Computed values

HSE06 ΔSCF on r²SCAN+rVV10 geometries run on α-cristobalite SiO2(101) with 2.4 OSiMe3 and 2.4 OH per nm², N atom (in F2N; bonded to 2 F, and to C of the surface) of reacted NF3 (split into CH3F2N (with CH3 from the slab, with no bond to the surface) and F (on Si)), coverage 0.61 per nm² (remark: its lab check passed, but had no case like this; one of several forms of this termination; other products may be lower; less sure, as electrons probably drifted into a level that the hole pulls down) finished: N 1s XPS binding energy referred to the vacuum level of the surface before adsorption and calibrated to a single measured peak = 409.13 eV